According to DFT (PBEsol), AuIn4Sb2As3 (Imm2) has an isotropic aggregate VP of 3.151 km s⁻¹, a S-wave velocity of the polycrystalline material of 1.080 km s⁻¹ and a θD from elastic constants of 118.2 K.